LaFe2Ge2 (I4/mmm) by r²SCAN -> average interband ε_2 from 800 to 2500 nm 26.4, mean absorption cross section per unit volume of a small sphere in water at wavelengths from 700 to 1350 nm 6.1 μm² per μm³, mean absorption cross section per unit volume of a small sphere in water at wavelengths from 400 to 700 nm 16.1 μm² per μm³
RhPd2Be3 (P-3m1) by r²SCAN -> average interband ε_2 from 800 to 2500 nm 25.3, mean absorption cross section per unit volume of a small sphere in water at wavelengths from 700 to 1350 nm 6.0 μm² per μm³, mean absorption cross section per unit volume of a small sphere in water at wavelengths from 400 to 700 nm 15.9 μm² per μm³
Pd5Te2 (C2/m) by r²SCAN -> average interband ε_2 from 800 to 2500 nm 38.5, mean absorption cross section per unit volume of a small sphere in water at wavelengths from 700 to 1350 nm 5.8 μm² per μm³, mean absorption cross section per unit volume of a small sphere in water at wavelengths from 400 to 700 nm 18.6 μm² per μm³
SrIrIn4 (Pmma) by r²SCAN -> average interband ε_2 from 800 to 2500 nm 20.5, mean absorption cross section per unit volume of a small sphere in water at wavelengths from 700 to 1350 nm 3.3 μm² per μm³, mean absorption cross section per unit volume of a small sphere in water at wavelengths from 400 to 700 nm 13.0 μm² per μm³
TaWB (Cmcm) by r²SCAN -> average interband ε_2 from 800 to 2500 nm 36.2, mean absorption cross section per unit volume of a small sphere in water at wavelengths from 700 to 1350 nm 4.9 μm² per μm³, mean absorption cross section per unit volume of a small sphere in water at wavelengths from 400 to 700 nm 11.3 μm² per μm³
β-V2N by r²SCAN -> average interband ε_2 from 800 to 2500 nm 44.7, mean absorption cross section per unit volume of a small sphere in water at wavelengths from 700 to 1350 nm 3.8 μm² per μm³, mean absorption cross section per unit volume of a small sphere in water at wavelengths from 400 to 700 nm 10.9 μm² per μm³
Sr3Pd2P3 (Cmcm) by r²SCAN -> average interband ε_2 from 800 to 2500 nm 5.2, mean absorption cross section per unit volume of a small sphere in water at wavelengths from 700 to 1350 nm 6.9 μm² per μm³, mean absorption cross section per unit volume of a small sphere in water at wavelengths from 400 to 700 nm 13.0 μm² per μm³
LaCo2B2 (I4/mmm) by r²SCAN -> average interband ε_2 from 800 to 2500 nm 22.5, mean absorption cross section per unit volume of a small sphere in water at wavelengths from 700 to 1350 nm 6.0 μm² per μm³, mean absorption cross section per unit volume of a small sphere in water at wavelengths from 400 to 700 nm 17.8 μm² per μm³
LaNi2Si (R-3m) by r²SCAN -> average interband ε_2 from 800 to 2500 nm 26.1, mean absorption cross section per unit volume of a small sphere in water at wavelengths from 700 to 1350 nm 5.3 μm² per μm³, mean absorption cross section per unit volume of a small sphere in water at wavelengths from 400 to 700 nm 21.0 μm² per μm³
V3Te2 (I4/mmm) by r2SCAN+rVV10 -> average interband ε_2 from 800 to 2500 nm 25.2, mean absorption cross section per unit volume of a small sphere in water at wavelengths from 700 to 1350 nm 3.8 μm² per μm³, mean absorption cross section per unit volume of a small sphere in water at wavelengths from 400 to 700 nm 11.9 μm² per μm³
Sc5Sb4S (I4/m) by r²SCAN -> average interband ε_2 from 800 to 2500 nm 10.4, mean absorption cross section per unit volume of a small sphere in water at wavelengths from 700 to 1350 nm 5.8 μm² per μm³, mean absorption cross section per unit volume of a small sphere in water at wavelengths from 400 to 700 nm 13.4 μm² per μm³
MnCo2Al4 (R-3m) by r²SCAN -> average interband ε_2 from 800 to 2500 nm 25.7, mean absorption cross section per unit volume of a small sphere in water at wavelengths from 700 to 1350 nm 6.4 μm² per μm³, mean absorption cross section per unit volume of a small sphere in water at wavelengths from 400 to 700 nm 17.4 μm² per μm³